DFT results

iron cobalt silicide (FeCo2Si) (Fm-3m), (110) face, film 5.9 angstroms in thickness by DFT (PBE) (remark: doubtful: it includes the strain energy of another functional's geometry) → surface formation energy 1.91 J m⁻²
cobalt silicide (Co3Si2) (P-6m2), (11-20) face, film 5.6 angstroms in thickness by r2SCAN+rVV10 (remark: doubtful: it includes the strain energy of another functional's geometry) → surface formation energy 2.24 J m⁻²
bcc Cr, (111) face, film 11.4 angstroms in thickness by r2SCAN+rVV10 (remark: doubtful: it includes the strain energy of another functional's geometry) → surface formation energy 4.13 J m⁻² [lab value: Cr (bcc, Im-3m): mean surface energy 2.2 J/m²]
tantalum niobium carbide (TaNbC2) (C2/m), (100) face, film 11.0 angstroms in thickness by DFT (PBEsol) → surface formation energy 3.53 J m⁻²